polar orthorhombic (Pca21) Hf0.5Zr0.5O2 with In on 12.5% of the cation sites and compensating vacancies on 3.12% of the O sites, stress-free, one quasi-random Hf14Zr14In4O62 cell | r²SCAN+rVV10 (remark: not checked against measurements) | calculated band gap (counting any defect levels): 3.67 eV
monoclinic (P21/c) ZrO2 with Gd on 6.25% of the cation sites and compensating vacancies on 1.56% of the O sites, clamped to the polar phase's (001) plane at +1% biaxial strain, in its own lowest orientation, one quasi-random Zr30Gd2O63 cell | DFT (LDA) (remark: not checked against measurements; 4f levels left out) | calculated band gap (counting any defect levels): 3.64 eV
wurtzite AlN with Zr on 6.25% of the cation sites and compensating vacancies on 2.08% of the cation sites, stress-free, one quasi-random Al44Zr3N48 cell | DFT-HSE06 (remark: this method missed its lab check) | calculated band gap (counting any defect levels): 3.76 eV
polar orthorhombic HfO2 (space group Pca2_1) with compensating V_O on 1.56% of O sites and Al on 6.25% of cation sites, the dopants filling adjacent cation planes normal to the b axis in turn, stress: 0, cell: Hf30Al2O63, polarization switching: homogeneous, path: via tetragonal | HSE06 on r²SCAN+rVV10 geometries | calculated band gap (at the transition state): 5.64 eV
polar orthorhombic (Pca21) ZrO2 with Ca on 3.12% of the cation sites and compensating vacancies on 1.56% of the O sites, (111) film at +1% biaxial strain, one quasi-random Zr31CaO63 cell | DFT-PBEsol (remark: not checked against measurements) | calculated band gap (counting any defect levels): 3.48 eV
layered hexagonal (held flat) GaN with Y on 41.7% of the cation sites, stress-free, one quasi-random Ga28Y20N48 cell | DFT-PBEsol (remark: the same calculation in HSE06 missed its lab check) | calculated band gap (counting any defect levels): 1.22 eV
Cr-doped layered hexagonal AlN (16.7% of cation sites, layers held flat), 0 GPa, Al40Cr8N48 quasirandom supercell, single configuration | r²SCAN+rVV10 (remark: the same calculation in HSE06 missed its lab check; an electronic state is unsure) | calculated band gap (counting any defect levels): 0.62 eV
Hf0.5Zr0.5O2 (polar orthorhombic Pca2₁) doped with Mg on 3.12% of the cation sublattice and charge-balanced by vacancies on 1.56% of O sites, biaxially strained (+2%) (111) film, single Zr16Hf15MgO63 SQS, coherent polarization reversal by exchange of the polar and nonpolar spacer layers | HSE06 on r²SCAN+rVV10 geometries (remark: another path to the same state is lower) | calculated band gap (at the transition state): 5.50 eV
wurtzite GaN with 16.7% La on the cation sublattice, (0001) thin film, in-plane biaxial strain +3%, one Ga40La8N48 quasirandom supercell, homogeneous ferroelectric switching along the path through the planar h-BN-like configuration | HSE06 on r²SCAN+rVV10 geometries | calculated band gap (at the transition state): 2.31 eV
wurtzite AlN with 25% Lu on the cation sublattice, 0 GPa, Al36Lu12N48 quasirandom supercell, single configuration | DFT-HSE06 (remark: this method missed its lab check) | calculated band gap (counting any defect levels): 4.46 eV
antipolar Pbca phase of HfO2 with Dy substituted on 6.25% of the cation sites and 1.56% of the O sites vacant for charge compensation, 0 GPa, Hf30Dy2O63 quasirandom supercell, single configuration | HSE06 on r²SCAN+rVV10 geometries (remark: not checked against measurements; 4f levels left out) | calculated band gap (counting any defect levels): 5.51 eV
KNbO3 perovskite, biaxially strained (001) film, ε = 0%, space group R3m | DFT-PBEsol (remark: not checked against measurements) | calculated band gap: 2.15 eV
SrTiO3 perovskite, Cc phase, epitaxially strained in the (110) plane to match BaSnO3 | DD-PBE0 on r²SCAN+rVV10 geometries (remark: not checked against measurements) | calculated band gap: 4.22 eV
rutile TiO2 supercell (8 formula units) with 2 V substituting for Ti and 2 N for O, most stable configuration found, fully relaxed cell, P1 symmetry | r²SCAN+rVV10 (remark: not checked against measurements) | calculated band gap: 1.64 eV
tetragonal (P42/nmc) Hf0.5Zr0.5O2:Nd with Nd at a cation-site fraction of 12.5% and compensating V_O at an O-site fraction of 3.12%, 0 GPa, Hf14Zr14Nd4O62 quasirandom supercell, single configuration | DFT-HSE06 (remark: not checked against measurements; 4f levels left out) | calculated band gap (counting any defect levels): 5.60 eV
O-deficient, Ba-doped monoclinic ZrO2 (P21/c), 3.12% of cation sites holding Ba and 1.56% of O sites empty for charge neutrality, epitaxially strained to the (111) plane of the polar phase at +2% biaxial strain, in its own lowest-energy orientation, single Zr31BaO63 SQS | DFT (LDA) (remark: not checked against measurements) | calculated band gap (counting any defect levels): 3.69 eV